First-principles data

compound & system & theory & remark & gas-phase electronic part of the Gibbs energy barrier at 25 °C [kJ/mol] & continuum solvation part of the Gibbs energy barrier at 25 °C [kJ/mol] & zero-point part of the Gibbs energy barrier at 25 °C [kJ/mol] & thermal enthalpy part of the Gibbs energy barrier at 25 °C [kJ/mol] \\
\hline
aqueous cleavage of the Si-Si bond of Si(OH)-Si across the dimer of a nine-atom cage cut from Si(100) and capped with H (a cluster model of silicon) by F⁻ & 3 additional explicit water molecules, 1 M etchant, associative mechanism & ωB97M-V/SMD//B3LYP-D4 & this method missed its lab check & -126.3 & 110.4 & -4.4 & -1.7 \\